{"compound": "PrMg2Cu9", "space_group": "P63/mmc", "method": "r2SCAN meta-GGA", "shortest Cu–Cu bond length [Å]": 2.44, "nearest-neighbour Mg–Cu distance [Å]": 2.85, "nearest-neighbour Pr–Cu distance [Å]": 2.90}
{"compound": "La2PtCu", "space_group": "Amm2", "method": "r2SCAN meta-GGA", "La 5d PDOS at E_F (states/eV/La atom)": 1.27, "La 4f PDOS at E_F (states/eV/La atom)": 0.12, "Pt 5d PDOS at E_F (states/eV/Pt atom)": 0.14, "Cu 3d PDOS at E_F (states/eV/Cu atom)": 0.088}